Computed values

crystal & symmetry & system & functional & remark & result & observed \\
\hline
CaBe2CS & P3m1 & +2.4% biaxial strain in the (0001) plane & DFT (PBE) & - & volume 13 Å³/atom & - \\
RuNiCl6 & - & two-dimensional (2D) nanosheet, -1% biaxial strain in its plane & DFT (PBEsol) & - & lowest optical phonon at the zone centre (negative if imaginary) 117.7 cm⁻¹ & - \\
LaHfTaO6 & P312 & - & DFT (PBEsol) & - & hole mass (harmonic mean over directions) 2.118 m_e & - \\
BaPbZr2O6 & P4/mmm & at 5 GPa & HSE06@PBE & - & calculated smallest direct gap 4.928 eV & - \\
wurtzite AlP & P63mc & - & r²SCAN+D3(BJ) & - & calculated smallest direct gap 2.953 eV & AlP (F-43m): smallest direct gap 3.6 eV (298 K, at zone centre) \\
Ba3TaTi2O9 & P4/mmm & +1% biaxial strain in the (001) plane & DFT (r2SCAN) & - & density of states within about 0.4 eV of the Fermi level 0.196 states/eV per atom; energy relative to the unstrained cell 2.720 meV/atom; mean in-plane stress, positive in tension 3.542 GPa & - \\
BiCoO2S & Pmm2 & - & rev-vdW-DF2 & not the ground state & volume 15 Å³/atom & - \\
LiBiS2 & P4/mmm & +0.75% biaxial strain in the (001) plane & DFT (PBEsol) & - & energy relative to the unstrained cell 1.191 meV/atom; mean in-plane stress, positive in tension 1.176 GPa & - \\